Simulation summary

Calculations on a neutral Mn antisite on the Pt site (site 1 of 4) in La₂MnPt₉ (P4/mmm, No. 123) (24-atom supercell) with r²SCAN yield a density of states within about 0.4 eV of the Fermi energy of 0.515 states/eV per atom, a spin polarisation near the Fermi level of 10.73 %, a total spin moment m_s of the cell of 14.38 μ_B and a largest local spin magnetic moment μ_spin of 4.126 μ_B.

With rev-vdW-DF2, we obtain for VMoN₂ (P6̄m2, No. 187) a density of states within about 0.4 eV of the Fermi energy of 0.457 states/eV per atom.